DFT results

We ran r²SCAN+U+rVV10 on YMnInBr6 [P-31c] and found that its spacing between the uppermost valence band and the next one of like spin is 0.47 eV.
When MnO6PSb [Pbcn, #60] is calculated with r²SCAN+U, the spacing between the uppermost valence band and the next one of like spin is 0.00 eV.
We ran r2SCAN on NaO8P2Ru [R-3, #148] and found that its spacing between the uppermost valence band and the next one of like spin is 0.19 eV.
When AgBr4CoRb [P21/m, #11] is calculated with r²SCAN+U+rVV10, the spacing between the uppermost valence band and the next one of like spin is 0.06 eV.
When Cl6CrLiRb2 [P-3m1, #164] is calculated with r²SCAN+U+rVV10, the spacing between the uppermost valence band and the next one of like spin is 0.00 eV.
When Li4NpSc3Se8 [R-3m, #166] is calculated with r2SCAN, the spacing between the uppermost valence band and the next one of like spin is 0.09 eV.
We ran r²SCAN+U on MgMnP2O7 [C2] and found that its spacing between the uppermost valence band and the next one of like spin is 0.75 eV.
When LiNp2Te6Tl3 [C2/m, #12] is calculated with r²SCAN+rVV10, the spacing between the uppermost valence band and the next one of like spin is 0.18 eV.
When I6PuRb2 [P-1, #2] is calculated with r²SCAN+rVV10, the spacing between the uppermost valence band and the next one of like spin is 0.08 eV.
We ran r²SCAN+U on Cl2Cr2O [Fddd, #70] and found that its spacing between the uppermost valence band and the next one of like spin is 0.26 eV.
When F2GdSe2Y [P4mm, #99] is calculated with r2SCAN, the spacing between the uppermost valence band and the next one of like spin is 0.00 eV.
When Cs5CoO2Te [P4/mmm] is calculated with r²SCAN+rVV10, the spacing between the uppermost valence band and the next one of like spin is 0.04 eV.